optB88-vdW gives a Li9Bi2Sb(001) slab [No. 71] (21.0 Å thick layer) an electron affinity (EA) of 3.54 eV.
PBE predicts that the (010) surface of Mo3Al [Immm] (8.8 Å film) has an avg. NN distance r_NN of 2.645 Å, a distance between the top and bottom atomic planes of the slab of 6.683 Å and a smallest interatomic separation of 2.604 Å.